Simulation summary

When the point defect W_Re (11-fold site) in Re3P4 [P-1] (1 of 15 replaced) is calculated with r2SCAN, the density of states within about 0.4 eV of the Fermi level is 0.385 states/eV per atom.
When the neutral point defect V_H in LiPdH [P4/mmm] (simulation box of 48 atoms) is calculated with PBEsol, the density of states within about 0.4 eV of the Fermi level is 0.146 states/eV per atom.